Calculated properties

Compound & System & Method & Remark & Result \\
\hline
near-interface oxygen vacancy in the a-HfO2/a-In3GaZn2O8 stack with 2 La substituted for 2 Hf next to the vacancy & at a depth of 0.1 Å in amorphous HfO2 from interface 1 & DFT (r2SCAN) & one site in one model; one charge is only metastable; the same calculation in HSE06 missed its lab check & trap energy ET − EV for the +1/0 transition, with respect to the a-In3GaZn2O8 valence band -0.03 eV \\
near-interface oxygen vacancy in a-Al2O3/a-In3GaZn2O8 & 5.2 Å from interface 2 in a-In3GaZn2O8, coordinated by 2 In and 2 Zn & hybrid DFT (HSE06) & one site in one model; a metastable level; the glass itself may hold the carrier; this method missed its lab check & trap energy ET − EV for the +1/0 transition, with respect to the a-In3GaZn2O8 valence band 1.83 eV; Ec − E(+1/0), amorphous In3GaZn2O8 0.44 eV; trap energy ET − EV for the +1/0 transition, with respect to the a-Al2O3 valence band 2.30 eV; Ec − E(+1/0), amorphous Al2O3 3.14 eV \\